DFT results

## Ba3HgN2O (P4/mmm)
r2SCAN results
remark: doubtful: two programs disagree under PBEsol
mean Hg-site bond distance (CN = 2): 2.063 angstrom